* monoclinic hafnia, Ti_Hf-Ca_Hf pair, charge -1, spin 1/2, about C1 symmetry, nucleus: O with 3 Hf at 2.15 to 2.18 Å and 1 O at 2.16 Å, with the most spin: PBEsol on HSE06 geometries (remark: this charge is never the stable one) ¹⁷O A_iso -46.9 MHz, A_dip(¹⁷O) (A∥ = A_iso + 2A_dip) -77.1 MHz, ¹⁷O quadrupole coupling constant -6.90 MHz, integrated spin magnetization in the atom's Voronoi volume 0.488 electrons
* θ-aluminum oxide, V_Al-N_O pair, charge -1, spin 1/2, on the Al site with 4 O at a mean 1.77 Å and the O site with 3 Al at a mean 1.79 Å, about C1 symmetry, nucleus: O with 3 Al at 1.76 to 1.89 Å, 3.12 Å from the atom with the most spin: PBEsol on HSE06 geometries (remark: this charge is never the stable one) ¹⁷O A_iso -4.27 MHz, A_dip(¹⁷O) (A∥ = A_iso + 2A_dip) -2.99 MHz, ¹⁷O quadrupole coupling constant 2.50 MHz, integrated spin magnetization in the atom's Voronoi volume 0.019 electrons
* alpha-quartz silicon dioxide (#154), Cu_i-S_O pair, charge 0, spin 1/2, about C1 symmetry, nucleus: O with 2 Si at 1.62 to 1.63 Å, 4.48 Å from the atom with the most spin: PBEsol on HSE06 geometries (remark: this charge is never the stable one) ¹⁷O A_iso -6.86 MHz, A_dip(¹⁷O) (A∥ = A_iso + 2A_dip) -2.42 MHz, ¹⁷O quadrupole coupling constant -4.69 MHz, integrated spin magnetization in the atom's Voronoi volume 0.017 electrons
* monoclinic zirconium dioxide, F_i-Ge_Zr pair, charge 0, spin 1/2, about C1 symmetry, nucleus: O with 1 O at 2.07 Å and 3 Zr at 2.10 to 2.16 Å, 2.07 Å from the atom with the most spin: r2SCAN on HSE06 geometries (remark: a lower, rearranged state exists; in a test radical the isotropic part was over 25% off the all-electron value) ¹⁷O A_iso -68.4 MHz, A_dip(¹⁷O) (A∥ = A_iso + 2A_dip) -60.3 MHz
* wurtzite ZnO (P63mc), Pb on Zn's site, charge +1, spin 1/2, about C3v symmetry, nucleus: O with 4 Zn at 1.98 to 2.02 Å, 3.16 Å from the atom with the most spin: r2SCAN on HSE06 geometries (remark: in a test radical the isotropic part was over 25% off the all-electron value) ¹⁷O A_iso -3.20 MHz, A_dip(¹⁷O) (A∥ = A_iso + 2A_dip) -2.10 MHz
* rocksalt magnesia, Ti_Mg-Sc_Mg pair, charge +1, spin 1, about C2v symmetry, nucleus: O with 4 Mg at 2.07 to 2.16 Å, 1 Sc at 2.11 Å and 1 Ti at 2.15 Å, 2.15 Å from the atom with the most spin, mean of 2 alike: PBEsol on HSE06 geometries ¹⁷O A_iso 2.67 MHz, A_dip(¹⁷O) (A∥ = A_iso + 2A_dip) 1.74 MHz, ¹⁷O quadrupole coupling constant 0.89 MHz, integrated spin magnetization in the atom's Voronoi volume 0.062 electrons
* ordered Hf0.5Zr0.5O2 (#7), W_Hf-Al_Zr pair, polar orthorhombic phase, Hf and Zr in alternate (001) planes, charge +2, spin 1/2, about C1 symmetry, nucleus: O with 1 Al at 1.93 Å, 1 Hf at 2.28 Å and 1 Zr at 2.53 Å, with the most spin: PBEsol on HSE06 geometries ¹⁷O A_iso -26.9 MHz, A_dip(¹⁷O) (A∥ = A_iso + 2A_dip) -89.6 MHz, ¹⁷O quadrupole coupling constant -8.84 MHz, integrated spin magnetization in the atom's Voronoi volume 0.597 electrons
* beta-gallium(III) oxide (#12), Zr_Ga-Fe_Ga pair, charge +1, spin 5/2, on the Ga site with 6 O at a mean 2.00 Å and the Ga site with 6 O at a mean 2.00 Å, about C1 symmetry, nucleus: O with 3 Ga at 1.87 to 2.09 Å and 1 Fe at 2.05 Å, 2.05 Å from the atom with the most spin: HSE06 hybrid DFT ¹⁷O A_iso -10.7 MHz, A_dip(¹⁷O) (A∥ = A_iso + 2A_dip) -2.91 MHz, ¹⁷O quadrupole coupling constant -2.55 MHz, EFG asymmetry (V_xx − V_yy)/V_zz 0.29, integrated spin magnetization in the atom's Voronoi volume 0.091 electrons, net s-electron spin within the atom's projector augmented-wave sphere 0.006 electrons